Simulation summary

With r2SCAN + SOC, we obtain for Ag2BeSnSe4 (I-4) (remark: The undoped crystal's own electrons and holes change the coefficient by 10 μV/K or more up to 10¹⁸ per cm³ at 900 K, and the second set's often at heavier doping and lower temperature too. Those values hang on the gap, and on giving electrons and holes the same relaxation time. r2SCAN usually makes a gap too narrow. HSE06 gives these bands a gap of 1.39 eV) a undoped carriers of each sign (600 K) of 6.1e+15 per cm³ and a undoped carriers of each sign (900 K) of 2.4e+17 per cm³.

Calculations on Sr5P4 (Cmce) with HSE06 + SOC yield a undoped carriers of each sign (900 K) of 3.6e+16 per cm³.

With r2SCAN + SOC, we obtain for Ag2HfTeO6 (R3) (remark: The undoped crystal's own electrons and holes change the coefficient by 10 μV/K or more up to 10¹⁹ per cm³ at 900 K, and the second set's often at heavier doping and lower temperature too. Those values, of which some even have their sign reversed, hang on the gap, and on giving electrons and holes the same relaxation time. r2SCAN usually makes a gap too narrow. HSE06 gives these bands a gap of 2.31 eV) a undoped carriers of each sign (900 K) of 2.5e+17 per cm³.

With HSE06 + SOC, we obtain for barium monosilicide (No. 63) a undoped carriers of each sign (300 K) of 3e+20 per cm³, a undoped carriers of each sign (600 K) of 3.5e+20 per cm³ and a undoped carriers of each sign (900 K) of 4.3e+20 per cm³.

With r2SCAN + SOC, we obtain for Sb<sub>4</sub>Se<sub>3</sub> (No. 166) (remark: The undoped crystal's own electrons and holes change the coefficient by 10 μV/K or more up to 10²⁰ per cm³ at 300 K, up to 10²⁰ at 600 K and up to 10²⁰ at 900 K, and the second set's often at heavier doping and lower temperature too. Those values, of which some even have their sign reversed, hang on the overlap, and on giving electrons and holes the same relaxation time. r2SCAN can close a real gap. HSE06 gives these bands no gap) a undoped carriers of each sign (300 K) of 1.3e+20 per cm³, a undoped carriers of each sign (600 K) of 1.5e+20 per cm³ and a undoped carriers of each sign (900 K) of 1.9e+20 per cm³.

With HSE06 + SOC, we obtain for InSbSe (No. 8) a undoped carriers of each sign (900 K) of 5.7e+15 per cm³.

Calculations on Al<sub>2</sub>SrSb<sub>2</sub> (No. 166) with HSE06 + SOC yield a undoped carriers of each sign (300 K) of 3e+16 per cm³, a undoped carriers of each sign (600 K) of 1.4e+18 per cm³ and a undoped carriers of each sign (900 K) of 6.6e+18 per cm³.

With r2SCAN + SOC, we obtain for SnCu<sub>4</sub>Mg (No. 216) (remark: The undoped crystal's own electrons and holes change the coefficient by 10 μV/K or more up to 10²¹ per cm³ at 300 K, up to 10²¹ at 600 K and up to 10²¹ at 900 K, and the second set's often at heavier doping and lower temperature too. Those values hang on the overlap, and on giving electrons and holes the same relaxation time. r2SCAN can close a real gap. HSE06 gives these bands no gap) a undoped carriers of each sign (300 K) of 1.6e+21 per cm³, a undoped carriers of each sign (600 K) of 1.6e+21 per cm³ and a undoped carriers of each sign (900 K) of 1.7e+21 per cm³.

Calculations on GeSb<sub>2</sub>Se<sub>4</sub> (No. 166) with HSE06 + SOC yield a undoped carriers of each sign (300 K) of 5.6e+15 per cm³, a undoped carriers of each sign (600 K) of 3.8e+17 per cm³ and a undoped carriers of each sign (900 K) of 2.8e+18 per cm³.

With HSE06 + SOC, we obtain for Ag<sub>2</sub>SrSiSe<sub>2</sub>S<sub>2</sub> (No. 5) a undoped carriers of each sign (900 K) of 4.4e+15 per cm³.

Calculations on SnHfS<sub>3</sub> (No. 62) with HSE06 + SOC yield a undoped carriers of each sign (900 K) of 4.8e+15 per cm³.

With r2SCAN + SOC, we obtain for SnCuPr (No. 194) (remark: The undoped crystal's own electrons and holes change the coefficient by 10 μV/K or more up to 10²¹ per cm³ at 300 K, up to 10²¹ at 600 K and up to 10²¹ at 900 K, and the second set's often at heavier doping and lower temperature too. Those values, of which some even have their sign reversed, hang on the overlap, and on giving electrons and holes the same relaxation time. r2SCAN can close a real gap. In the DFT code and without spin-orbit coupling, HSE06 gives these bands no gap) a undoped carriers of each sign (300 K) of 7.9e+20 per cm³, a undoped carriers of each sign (600 K) of 8.7e+20 per cm³ and a undoped carriers of each sign (900 K) of 1e+21 per cm³.

With r2SCAN + SOC, we obtain for HgAg<sub>2</sub>SiSe<sub>2</sub>S<sub>2</sub> (No. 5) (remark: The undoped crystal's own electrons and holes change the coefficient by 10 μV/K or more up to 10¹⁸ per cm³ at 600 K and up to 10¹⁹ at 900 K, and the second set's often at heavier doping and lower temperature too. Those values, of which some even have their sign reversed, hang on the gap, and on giving electrons and holes the same relaxation time. r2SCAN usually makes a gap too narrow. HSE06 gives these bands a gap of 1.25 eV) a undoped carriers of each sign (600 K) of 7.2e+16 per cm³ and a undoped carriers of each sign (900 K) of 1.1e+18 per cm³.

With HSE06 + SOC, we obtain for molybdenum diphosphide (No. 36) a undoped carriers of each sign (300 K) of 6.5e+20 per cm³, a undoped carriers of each sign (600 K) of 6.8e+20 per cm³ and a undoped carriers of each sign (900 K) of 7.3e+20 per cm³.

With r2SCAN + SOC, we obtain for AlPt<sub>2</sub>Hf<sub>2</sub>Sb (No. 122) (remark: The undoped crystal's own electrons and holes change the coefficient by 10 μV/K or more up to 10¹⁸ per cm³ at 900 K, and the second set's often at heavier doping and lower temperature too. Those values hang on the gap, and on giving electrons and holes the same relaxation time. HSE06 gives these bands a gap of 1.24 eV) a undoped carriers of each sign (600 K) of 6.7e+15 per cm³ and a undoped carriers of each sign (900 K) of 4.2e+17 per cm³.

With r2SCAN + SOC, we obtain for AlBa<sub>2</sub>Te<sub>4</sub> (No. 11) (remark: The undoped crystal's own electrons and holes change the coefficient by 10 μV/K or more up to 10²⁰ per cm³ at 300 K, up to 10²¹ at 600 K and up to 10²¹ at 900 K, and the second set's often at heavier doping and lower temperature too. Those values, of which some even have their sign reversed, hang on the overlap, and on giving electrons and holes the same relaxation time. r2SCAN can close a real gap. HSE06 gives these bands no gap) a undoped carriers of each sign (300 K) of 1.9e+21 per cm³, a undoped carriers of each sign (600 K) of 1.9e+21 per cm³ and a undoped carriers of each sign (900 K) of 1.9e+21 per cm³.

Calculations on lead(II) selenide (No. 186) with r2SCAN + SOC (remark: The undoped crystal's own electrons and holes change the coefficient by 10 μV/K or more up to 10¹⁸ per cm³ at 300 K, up to 10¹⁹ at 600 K and up to 10²⁰ at 900 K, and the second set's often at heavier doping and lower temperature too. Those values, of which some even have their sign reversed, hang on the gap, and on giving electrons and holes the same relaxation time. r2SCAN usually makes a gap too narrow. HSE06 gives these bands a gap of 0.11 eV) yield a undoped carriers of each sign (300 K) of 1.6e+18 per cm³, a undoped carriers of each sign (600 K) of 1.1e+19 per cm³ and a undoped carriers of each sign (900 K) of 3e+19 per cm³.

Calculations on Sn<sub>2</sub>Ru<sub>3</sub>Ta<sub>2</sub> (No. 160) with r2SCAN + SOC (remark: The undoped crystal's own electrons and holes change the coefficient by 10 μV/K or more up to 10¹⁹ per cm³ at 600 K and up to 10¹⁹ at 900 K, and the second set's often at heavier doping and lower temperature too. Those values hang on the gap, and on giving electrons and holes the same relaxation time. HSE06 gives these bands a gap of 0.84 eV) yield a undoped carriers of each sign (300 K) of 2.6e+15 per cm³, a undoped carriers of each sign (600 K) of 8.1e+17 per cm³ and a undoped carriers of each sign (900 K) of 8.7e+18 per cm³.

With r2SCAN + SOC, we obtain for MgAg<sub>2</sub>SiTe<sub>4</sub> (No. 121) (remark: The undoped crystal's own electrons and holes change the coefficient by 10 μV/K or more up to 10¹⁸ per cm³ at 900 K, and the second set's often at heavier doping and lower temperature too. Those values hang on the gap, and on giving electrons and holes the same relaxation time. r2SCAN usually makes a gap too narrow. HSE06 gives these bands a gap of 1.22 eV) a undoped carriers of each sign (600 K) of 5.9e+15 per cm³ and a undoped carriers of each sign (900 K) of 2.8e+17 per cm³.

Calculations on Ga<sub>2</sub>CuAsS<sub>2</sub> (No. 119) with HSE06 + SOC yield a undoped carriers of each sign (600 K) of 3.1e+14 per cm³ and a undoped carriers of each sign (900 K) of 2.8e+16 per cm³.

Calculations on Cu<sub>7</sub>BaK<sub>3</sub>S<sub>6</sub> (No. 12) with HSE06 + SOC yield a undoped carriers of each sign (600 K) of 2.1e+15 per cm³ and a undoped carriers of each sign (900 K) of 1.4e+17 per cm³.

With r2SCAN + SOC, we obtain for CuP<sub>10</sub> (No. 2) (remark: The undoped crystal's own electrons and holes change the coefficient by 10 μV/K or more up to 10¹⁸ per cm³ at 900 K, and the second set's often at heavier doping and lower temperature too. Those values hang on the gap, and on giving electrons and holes the same relaxation time. r2SCAN usually makes a gap too narrow. HSE06 gives these bands a gap of 1.67 eV) a undoped carriers of each sign (600 K) of 3.4e+15 per cm³ and a undoped carriers of each sign (900 K) of 2.6e+17 per cm³.

Calculations on antimony selenoiodide (No. 62) with r2SCAN + SOC (remark: The undoped crystal's own electrons and holes change the coefficient by 10 μV/K or more up to 10¹⁸ per cm³ at 900 K, and the second set's often at heavier doping and lower temperature too. Those values hang on the gap, and on giving electrons and holes the same relaxation time. r2SCAN usually makes a gap too narrow. HSE06 gives these bands a gap of 1.81 eV) yield a undoped carriers of each sign (900 K) of 3.7e+16 per cm³.

With HSE06 + SOC, we obtain for SnAu<sub>2</sub>SrSe<sub>4</sub> (No. 23) a undoped carriers of each sign (600 K) of 1.3e+14 per cm³ and a undoped carriers of each sign (900 K) of 2e+16 per cm³.